First-principles data

hexagonal La2O3 [P-3m1], N on O's site next to a vacancy of O, charge 0, spin 1/2, on the O site with 6 La at a mean 2.73 Å and the O site with 4 La at a mean 2.39 Å, about Cs symmetry | HSE | N↑ − N↓ summed over all La atoms: 0.74 electrons | N↑ − N↓ summed over all N atoms: 0.03 electrons | N↑ − N↓ summed over all O atoms: 0.23 electrons